First-principles data

formula, space group, functional, ΔE_f [eV per atom]
La2Cu2Ag3, C2/m, r2SCAN, -0.2
potassium strontium indium bromide (KSrInBr6), P-31c, r2SCAN+rVV10, -1.7
C6H5FN2O, P21/c, r2SCAN+rVV10, -0.2
rubidium cobalt aluminum chloride (RbCoAlCl6), C2, r2SCAN+U+rVV10, -1.6
Zr-Mn-Al compound ZrMn6Al6, Imm2, r2SCAN, -0.3
radium strontium selenide (RaSr4Se5), C2/m, r2SCAN+rVV10, -2.3
Sc-Pd-Au compound Sc4Pd3Au2, C2/m, r2SCAN, -0.8
lithium silver scandium fluoride (LiAg2ScF6), P21/c, r2SCAN, -2.8
AsLa3Te6, Cmc21, r2SCAN+rVV10, -1.3
yttrium platinum silicide (YPt5Si2), Immm, r2SCAN, -1.0
Bi2LaO4Te, P4/mmm, r2SCAN, -1.9
Ca-Mg-Pt-Ga compound Ca2MgPt3Ga4, P-4m2, r2SCAN, -0.8
thallium ruthenium bromide (Tl3RuBr7), P1, r2SCAN+rVV10, -0.7
niobium ruthenium germanide (Nb3Ru4Ge), R-3m, r2SCAN, -0.3
Ba-Pd-Ga compound Ba3Pd3Ga8, Immm, r2SCAN, -0.6
NaAB, Pbca, r2SCAN+rVV10, -0.4
Sc-Pd-Au compound ScPd14Au, P4/mmm, r2SCAN, -0.2
rubidium cadmium scandium fluoride (Rb2Cd3ScF12), R-3m, r2SCAN, -2.8
La-Mg-Sn compound LaMgSn6, P4/mmm, r2SCAN, -0.3
palladium tin sulfide (PdSn4S3), Pm, r2SCAN+rVV10, -0.4
Ca-Au compound Ca3Au2, R-3, r2SCAN, -0.7
barium manganese fluoride (BaMnF5), C2/c, r2SCAN+U, -3.4
CrUBr6, C2/m, r2SCAN+U+rVV10, -1.3
Mn-Pt-Zn compound MnPt2Zn2, Cmmm, r2SCAN, -0.5